Calculated properties

## Zn2PdAg (P4/mmm)
rSCAN results
density of states within about 0.2 eV of the Fermi level: 0.313 states/eV per atom

## Zn5PdNi (P4/mmm)
r²SCAN results
density of states within about 0.2 eV of the Fermi level: 0.360 states/eV per atom

## Cr7Mo (I4/mmm), ε_biax = -1% in the (001) plane
PBEsol results
density of states within about 0.2 eV of the Fermi level: 0.719 states/eV per atom
energy relative to the unstrained cell: 4.316 meV/atom
mean in-plane stress, positive in tension: -5.873 GPa

## RuTi4 (I4/m), with the lattice vectors of Zr4Ru
optPBE-vdW results
density of states within about 0.2 eV of the Fermi level: 1.756 states/eV per atom

## NbCoGa2 (P4/mmm)
AM05 results
density of states within about 0.2 eV of the Fermi level: 0.541 states/eV per atom
mean Fermi velocity: 3.981 10⁵ m/s
spin polarisation near the Fermi level: 13.70 %
largest spin moment on one atom: 0.358 μB

## zirconium carbosulfide MAX phase, ε_biax = -1.5% in the (10-10) plane
revTPSS results
density of states within about 0.2 eV of the Fermi level: 0.204 states/eV per atom

## Rh3Sc2Mg2 (R-3m)
OFR2 results
density of states within about 0.2 eV of the Fermi level: 0.438 states/eV per atom

## Pt2RhMo3 (P4/mmm), with the lattice vectors of Ta3RhPt2
HSE06 results
density of states within about 0.2 eV of the Fermi level: 0.663 states/eV per atom

## Au5Ti (P-62m), with the lattice vectors of ScAu5
HSE06 results
remark: doubtful: the average over energy may be far from the value at the Fermi level itself, and can even change the other way
density of states within about 0.2 eV of the Fermi level: 0.583 states/eV per atom

## GaV2C MAX phase
PBEsol results
density of states within about 0.2 eV of the Fermi level: 0.559 states/eV per atom
energy relative to the R3m structure: -12.14 meV/atom

## Zr3IrCuNiAl3 (P-6)
r²SCAN results
density of states within about 0.2 eV of the Fermi level: 0.323 states/eV per atom

## GaTi4C2As (P-6m2)
HSE06 results
density of states within about 0.2 eV of the Fermi level: 0.397 states/eV per atom